Q: What does r2SCAN give for hydrogen in an interstitial position next to phosphorus on the selenium site in 2H-Se2W (P6_3/mmc) (2H polytype, at the measured lattice, charge 0, C3v symmetry, atom: the defect's P, with 1 H and 3 W as neighbours)?
A: The on-site force constant along the stiffest axis (all other atoms fixed) is 37.6 eV/Å², the on-site IFC (intermediate axis, other atoms fixed) is 16.7 eV/Å² and the minimum principal value of the onsite force-constant tensor Φii (all other atoms clamped) is 16.4 eV/Å².